Computed values

Compound	Symmetry	Theory	Bulk modulus [GPa]
SnPb₃Te₄	Pm3̄m, No. 221	r2SCAN+rVV10	45
Ga₂AlP₂As	P3m1, No. 156	PET-OMAD-S (machine-learned potential)	74
GeSi₃C₃Sn	P3m1, No. 156	PET-MAD-S 1.6 (machine-learned potential)	145
Ca4SeO3	Pm-3m	PBEsol	82
MgZrO₃ (magnesium zirconate)	R3̄, No. 148	PBE	144
Si3Ge3N8	R-3m	PBEsol	272
SiC₃	P4̄m2, No. 115	LDA	295
Mg₃Zn₂O₅	C2/m, No. 12	rigid-ion Morse (force field)	176